Crystal, Symmetry, expt., Method, Result
Tl2Cd2Pt3S6, R-3m, -, r2SCAN+rVV10, mass density 8.12 g cm⁻³; E_compound − E_competing phases 9 meV/atom; cohesive energy per atom 3.98 eV atom⁻¹
LiAgMnS2, No. 43, -, DFT-r2SCAN, mass density 4.05 g cm⁻³; E_compound − E_competing phases 41 meV/atom; cohesive energy per atom 3.62 eV atom⁻¹
BaSrBe4As4, No. 65, -, diffusion Monte Carlo on cohesion (with LDA's fixed nodes), DMC cohesive energy 3.57 eV atom⁻¹
Mg2MnCu3, No. 160, -, DFT-r2SCAN, maximum local magnetic moment 4.25 Bohr magnetons; net magnetization 0.54 T; absolute spin polarisation at the Fermi level 8 %; energy gain of the FM state over the most stable alternative spin configuration 49.8 meV per magnetic atom
Mn2VMoO6, No. 1, -, r2SCAN+U, magnetization M 0.7 μ_B/atom
K2Pt3Ge, No. 63, -, DFT-r2SCAN, mass density 10.36 g cm⁻³; cohesive energy per atom 4.04 eV atom⁻¹; density of states at the Fermi level 0.37 per eV per atom
NaSrTiOsO6, No. 12, -, r2SCAN+U, mass density 6.33 g cm⁻³; E_compound − E_competing phases 6 meV/atom; density of states at the Fermi level 0.05 per eV per atom
Fe2SbSe4Br, No. 87, -, r2SCAN+rVV10, formation energy from the elements -0.3 eV atom⁻¹
Fe2O3, No. 163, "Fe2O3 (α, corundum type, R-3c): band gap 2.1 eV", DFT-HSE06, calculated band gap 3.1 eV
VO(SO4), Cc, "VO(SO4) (α, P4/n): density 3.36 g/cm³ (powder, X-ray density)", r2SCAN+U, mass density 3.20 g cm⁻³
MnNi2Ir, No. 123, -, DFT-r2SCAN, mass density 12.47 g cm⁻³; E_compound − E_competing phases 65 meV/atom; cohesive energy per atom 5.09 eV atom⁻¹; density of states at the Fermi level 0.92 per eV per atom
Zr2OsTe2, No. 164, -, r2SCAN+rVV10, average volume per atom 26 A^3/atom
PCl3, No. 173, -, r2SCAN+D4, formation energy from the elements -0.8 eV atom⁻¹
SrZnOSe, No. 186, -, DFT-HSE06, calculated band gap 3.3 eV
MnBr2, P-3m1, "MnBr2 (CdI2 type, P-3m1): cohesive energy 209.4 kcal/mol, or 3.027 eV per atom; MnBr2 (hexagonal, P-3m1): density 4.38 g/cm³", r2SCAN+rVV10, mass density 4.64 g cm⁻³; E_compound − E_competing phases 31 meV/atom; cohesive energy per atom 3.33 eV atom⁻¹
MnFeCu2P2, No. 93, -, DFT-r2SCAN, degree of spin polarisation of a current flowing in the best direction 0.0 %; maximum altermagnetic splitting ΔE_max 0.00 eV; average altermagnetic spin splitting 0.000 eV; energy by which the lowest altermagnetic ordering is favored over its best non-AM competitor -5.3 meV per magnetic atom
Eu4Be3Si3F2, No. 160, -, DFT-r2SCAN, shear modulus G 54.8 GPa; Young's modulus 129 GPa
Ta3Co3B2P, No. 189, -, DFT-r2SCAN, magnetization M 0.0 μ_B/atom
Be4SiN4, No. 115, -, DFT-r2SCAN, mass density 2.97 g cm⁻³; cohesive energy per atom 5.55 eV atom⁻¹
ordered K0.875Li0.125Si, No. 205, -, DFT-r2SCAN, magnetization M 0.0 μ_B/atom
Na3MgNbO5, No. 1, -, DFT-r2SCAN, mass density 3.76 g cm⁻³; E_compound − E_competing phases 95 meV/atom; cohesive energy per atom 5.01 eV atom⁻¹
RbInSb2, No. 122, -, r2SCAN+rVV10, magnetization M 0.0 μ_B/atom
Hf2Co2SbAs, No. 115, -, DFT-HSE06, calculated band gap 1.5 eV
Ba2FeSbO6, No. 156, -, DFT-r2SCAN, average volume per atom 14 A^3/atom